crystal  system  theory  average QTAIM atomic charge of Ba [e]  average QTAIM atomic charge of Hf [e]  average QTAIM atomic charge of Zr [e]  average QTAIM atomic charge of O [e]
non-polar orthorhombic (Pbcn) Hf0.75Zr0.25O2 with Ba on 3.12% of the cation sites and compensating vacancies on 1.56% of the O sites  stress-free, one quasi-random Hf23Zr8BaO63 cell  r2SCAN+rVV10  1.56  2.73  2.69  -1.36